DFT results

Crystal & Space group & Theory & Reflectivity for light of wavelength 450 nm [%] & Reflectivity for light of wavelength 550 nm [%] & Reflectivity for light of wavelength 633 nm [%] & Reflectivity for light of wavelength 650 nm [%] \\
\hline
La$_{4}$CO$_{3}$ & P2/c & r2SCAN meta-GGA & 14 & 23 & 25 & 25 \\
SnPdRh$_{2}$ & I4/mmm & r2SCAN meta-GGA & 52 & 61 & 65 & 65 \\
Nb$_{5}$Ti$_{5}$P$_{6}$ & Amm2 & r2SCAN meta-GGA & 54 & 55 & 58 & 59 \\
NbSc$_{3}$N$_{4}$ & Cmmm & r2SCAN meta-GGA & 18 & 14 & 53 & 58 \\
SnPtPdRh & Pmmm & r2SCAN meta-GGA & 57 & 60 & 62 & 62 \\
Ga$_{2}$NiY & Cmmm & r2SCAN meta-GGA & 37 & 47 & 55 & 56 \\
CuTlAsSe$_{3}$ & P2$_{1}$/m & r²SCAN+rVV10 & 50 & 46 & 43 & 42 \\
Pt$_{7}$Ca$_{3}$B$_{2}$ & R$\bar{3}$m & r2SCAN meta-GGA & 51 & 60 & 63 & 64 \\
ZnPdSc & P$\bar{6}$2m & r2SCAN meta-GGA & 49 & 57 & 62 & 62 \\
RuYLa$_{2}$Ca & P4/mmm & r2SCAN meta-GGA & 50 & 49 & 53 & 55 \\
IrRhMoNb & Pmmm & r2SCAN meta-GGA & 62 & 61 & 59 & 59 \\
BiGaPd$_{6}$ & P4/mmm & r2SCAN meta-GGA & 66 & 67 & 67 & 66 \\
Al$_{4}$Zn$_{5}$ & I4/mmm & r2SCAN meta-GGA & 85 & 75 & 73 & 74 \\
Ga$_{3}$PtCa$_{4}$ & Pmm2 & r2SCAN meta-GGA & 48 & 48 & 58 & 58 \\
GaTiMn$_{2}$ & Fm$\bar{3}$m & r2SCAN meta-GGA & 43 & 49 & 55 & 55 \\
Ga$_{6}$Ir$_{4}$Y & P$\bar{6}$m2 & r2SCAN meta-GGA & 54 & 55 & 56 & 55 \\
Mn6Ga2N & P4/mmm & r2SCAN meta-GGA & 42 & 44 & 50 & 51 \\
La$_{2}$C$_{2}$S & C2/c & r2SCAN meta-GGA & 10 & 39 & 51 & 53 \\
Ti3SiN4 & Pm-3m & r2SCAN meta-GGA & 45 & 66 & 76 & 76 \\
Ir2CoGa & Fm-3m & r2SCAN meta-GGA & 53 & 55 & 54 & 54 \\
AlIr$_{2}$Y$_{2}$ & C2/c & r2SCAN meta-GGA & 46 & 43 & 51 & 52 \\
ZnCaSr$_{2}$Ba & P4/mmm & r2SCAN meta-GGA & 53 & 52 & 57 & 59 \\
SnMg$_{2}$Ca$_{8}$ & Immm & r2SCAN meta-GGA & 49 & 53 & 59 & 60 \\
SrBa$_{4}$B$_{3}$N$_{6}$ & Im$\bar{3}$m & r2SCAN meta-GGA & 13 & 9 & 10 & 11 \\